Formula	Space group	System	Functional	Result
Cs3NaTe4	Immm	-1.6% uniaxial strain along [001]	DFT-r2SCAN	cell volume per atom 49.6 Å^3/atom
cadmium metaborate	I4/m, no. 87	-	GW (G₀W₀@r²SCAN)	calculated bandgap energy 4.97 eV
Sc4Bi2SeS	I-4m2, no. 119	-	DFT-r2SCAN	formation energy per atom -1.31 eV/atom
Mo2IrNiSi2	F-43m, no. 216	under 8 GPa pressure	DFT-PBEsol	electronic density of states near the Fermi level (within about 0.4 eV) 0.908 states/eV per atom
Ta3GaC2	P63/mmc, no. 194	-	DFT-HSE06	calculated bandgap energy 0.00 eV
Zr3Se2	I4/mmm	at 4.5 GPa	r²SCAN+D3(BJ)	cell volume per atom 20.3 Å^3/atom
Zr3Sn3Ta2N2	Fmmm, no. 69	-	HISS	calculated bandgap energy 0.00 eV
Mg2Hg2S3Se	Cmm2, no. 35	lattice fixed to that of Mg2Cd2S3Se	DFT-PBEsol	mean nearest-neighbour distance 2.478 Å; mean bond length between the Hg site and its 4 nearest neighbours 2.564 Å
Nb2CoIrNi8	P-4m2, no. 115	+0.8% [100] uniaxial strain	optPBE-vdW	magnetic moment 0.24 μ_B/atom
Pb2CdSnS4	P4mm	+1% biaxial strain in the (001) plane	LAK	calculated bandgap energy 0.25 eV
Cr2NiCu	P4/mmm, no. 123	-	DFT-PBEsol	electronic density of states near the Fermi level (within about 0.4 eV) 1.047 states/eV per atom; maximum local spin moment 1.378 μ_B
VRh	Pmma, no. 51	-	DFT-HSE06	calculated bandgap energy 0.00 eV